| formula | case | method | remark | log10 of the uptake rate on Mo(110) over that on SiO2 (150 °C) | log10 of the uptake rate on Mo(110) over that on SiO2 (250 °C) | log10 of the uptake rate on Mo(110) over that on SiO2 (350 °C) |
|---|---|---|---|---|---|---|
| bare Mo(110) surface relative to amorphous SiO<sub>2</sub> with 4.1 OH nm⁻² | initial uptake of Mo(CO)6 after the inhibitor ethanol (100 Pa; a full layer wherever it stays), precursor at 10 Pa | transition-state theory on optB88-vdW//r2SCAN+rVV10 (no better than guessing on published processes) | r2SCAN+rVV10 missed its lab check on sticking probabilities; first steps on ideal surfaces, not a film's selectivity; one patch of a glass that a learned potential made; the slab has a lower form; this approach missed its lab check on selectivity; uptake on Mo(110) is rough | -18.6 | -15.6 | -13.5 |